We ran PBE0-1/3 on ScYLi2I8 (C2/m) (remark: doubtful: it includes the strain energy of another functional's geometry) and found that its energy of mixing from LiYI4 and LiScI4 in the P2/m structure is 1.254 meV/atom.